## MeOH adsorbed on bare tetragonal W2N(001), of the β-Mo2N type, coverage 0.68 per nm², intact
RPBE results
remark: the same calculation in r2SCAN+rVV10 missed its lab check; the surface is metastable, as it has a lower form
E_ad (negative values indicate attraction to the surface): -0.52 eV

## thermal ALD of CuAl2 on Al/Cu-terminated θ-CuAl2(101) from [Cu(iPr-amd)]2, then Al(CH3CH(CH2)CH3)3, doses: 10 Pa for 2 s then 100 Pa for 10 s, with 5 s purges, iPr-amd: N,N'-diisopropylacetamidinate
a mean-field microkinetic model on optB88-vdW//rev-vdW-DF2 (worse than guessing on published processes) results
remark: this model missed its lab check; growth from the precursor alone may be false; the precursor already loosens a ligand as it lands; the model has no sink for the precursor's carbon, so any that stays limits growth; saturation is unsure, as dense layers rebuild the surface; no growth of CuAl2, with solid AlN favoured; that may be false, as this functional puts deposition too far uphill; the co-reactant alone keeps depositing its own metal; not yet steady; a gap in growth may be false, as a full layer can jam in the model
net growth per cycle (GPC) of Al at 200 °C: 0.027 atoms/nm²
net growth per cycle (GPC) of Cu at 200 °C: 0.037 atoms/nm²

## pair of parallel-oriented WSi2N4 septuple layers stacked AbBcBbA BcCaCcB from bottom to top, ε_biaxial = -2%, registry given bottom first, anions in caps
r2SCAN+rVV10 results
remark: not checked against measurements
valence band edge E_v at the zone centre relative to the vacuum above the top surface: -5.393 eV
layer-resolved VBM weight (layer 1, numbered bottom to top): 86 %
layer-resolved VBM weight (layer 2, numbered bottom to top): 14 %
E_CBM at K w.r.t. the vacuum above the top surface: -2.648 eV
contribution of layer 1 from the bottom to the conduction band minimum: 0.00 %
contribution of layer 2 from the bottom to the conduction band minimum: 100 %

## surface reaction N2O_ads → NO_ads + N_ads on Ir(111) with 2.9 × 10¹⁴ cm⁻² of preadsorbed CH2CHCH2, cell cross-section 1.03 nm^2
harmonic transition-state theory on r2SCAN+rVV10//rev-vdW-DF2 results
remark: the same calculation in rev-vdW-DF2 missed its lab check on clean surfaces' barriers; the barrier may be far too high, as the path may not begin at the reactant's lowest pose
log10(k_1/s⁻¹), forward step, T = 200 °C: 4.7
log10(k_1/s⁻¹), forward step, T = 300 °C: 6.1
log10(k_1/s⁻¹), forward step, T = 400 °C: 7.1
log10 of the reverse reaction rate per site in s⁻¹ at unit coverages and 300 °C: -4.0
log10(reaction probability per collision from the gas) at 300 °C, site blocking by the layer ignored: -0.2

## h-BN, carbon–carbon complex (C(B)–C(B)), at the measured lattice, charge +1, spin 1/2, about C2v symmetry, nucleus: N with 1 C at 1.39 Å and 2 B at 1.47 to 1.48 Å, 1.39 Å from the atom with the most spin, mean of 2 alike
r2SCAN on HSE06 geometries results
¹⁴N quadrupole coupling constant e²qQ/h: 2.69 MHz
spin density integrated over the atom's Voronoi cell: 0.025 electrons

## oxidative addition reaction MoI4 + H2O → MoH(OH)I4 in the gas phase
ωB97M-V on a saddle from the learned potential OrbMol-v2 results
remark: not checked against measurements; DFT didn't confirm this saddle
electronic energy change from the separated reactants to the transition structure on the singlet potential energy surface: 218.0 kJ/mol

## H2O_ads + Cl_ads → HCl_ads + OH_ads on mixed Al/Cu-terminated η2-CuAl(001) (b < c < a)
harmonic transition-state theory on rev-vdW-DF2 results
remark: this method missed its lab check on barriers
log10 of the reverse reaction rate per site in s⁻¹ at unit coverages and 300 °C: 11.9

## polar orthorhombic HfO2 (#29), substitutional indium impurity at the hafnium site, charge 0, spin 1/2, about C1 symmetry, nucleus: O with 3 Hf at 2.10 to 2.22 Å and 1 O at 2.32 Å, 2.32 Å from the atom with the most spin
r2SCAN on HSE06 geometries results
remark: a lower, rearranged state exists; the electron may be partly the host's own
¹⁷O quadrupolar coupling constant C_Q: -5.41 MHz
spin density integrated over the atom's Voronoi cell: 0.390 electrons